crystal, space group, system, method, result
WCo, "R-3m, rhombohedral", "(11-20) face, 4.0 Å film", GGA-PBEsol, γ_surf 2.84 J m-2
RuCo4Ni3, Pmm2, "(110) surface, 8.1 Å film", r²SCAN, DOS within ~0.2 eV of EF 0.881 states/eV per atom; electron spin polarization in an energy window around EF -64.63 %; maximum local spin moment 2.071 Bohr magnetons